First-principles data

Si(100)-(2×1), with one H on each dimer atom, cell's unreacted Si-H bonds (6, held in place) around the step Si-H* + MoO2Cl2 → Si-MoO2Cl* + HCl, 1.2 nm² cell; PBEsol Born charges (remark: not checked against measurements; rough, from few k-points); summed infrared intensity of their stretches (before the step, field normal to the surface) 81 km/mol